Calculated properties

Formula & Case & Theory & Remark & Kinetic energy of HfF₄ along the surface normal at t = 16.79 fs [eV] & Kinetic energy of HfF₄ along the surface normal at t = 37.59 fs [eV] & Kinetic energy of HfF₄ along the surface normal at t = 58.58 fs [eV] & Kinetic energy of HfF₄ along the surface normal at t = 85.58 fs [eV] & Kinetic energy of HfF₄ along the surface normal at t = 117.35 fs [eV] & Kinetic energy of HfF₄ along the surface normal at t = 154.68 fs [eV] \\
\hline
fluorinated monoclinic HfO₂(001) with 7.6 bridging F per nm², then modified by replacing O with 2 F at 0.9 per nm² & recoil ejection of HfF4 from the surface, one trajectory at a recoil energy of 12.74 eV, collective outward-normal kick to HfF₄ including bridging ligands, 3 Hf-O and 3 F-Hf surface bonds, Hf 1.70 Å below the highest atom, 1.06 nm² cell, 0 K & r2SCAN molecular dynamics & may be off, as the trajectory didn't conserve energy well & 10.70 & 7.61 & 5.51 & 3.70 & 2.71 & 2.37 \\